First-principles data

PBEsol+D3(BJ) predicts that the rhombohedral InGaPAs(11$\bar{2}$0) surface in R3m, rhombohedral (d$_{slab}$ = 10.4 Å) has a valence band maximum below the vacuum level of 5.00 eV.

GGA-PBEsol gives the rhombohedral KTiS$_2$(11$\bar{2}$0) surface in R$\bar{3}$m, rhombohedral (d$_{slab}$ = 3.7 Å) a valence band maximum below the vacuum level of 3.38 eV.

r²SCAN+D3(BJ) gives a two-dimensional (2D) nanosheet of trigonal TiPBr in P3m1, trigonal (3 ML) (remark: doubtful) a valence band maximum below the vacuum level of 4.57 eV.

HSE06@PBE predicts that a neutral Se-on-S antisite in a sheet of GeSSe (48 atoms per supercell) (remark: doubtful) has a valence band maximum below the vacuum level of 6.44 eV.